r2SCAN+rVV10 gives a W atom (in F5W; bonded to 5 F, and to O of the surface) of the adsorbed product of the step WF6 → WF5* + F* on Ru(0001)-(2×2) with 0.25 ML of O in hcp sites (coverage 0.99 per nm²) (remark: the product may have lower forms) a shortest W-F bond distance of 1.83 angstrom, a distance from W to its farthest bonded F neighbor of 1.98 angstrom, a distance from adsorbate W to the bonded surface O atom of 1.77 angstrom and a height h above the top non-H atom of the adsorbate-free slab of 2.1 angstrom.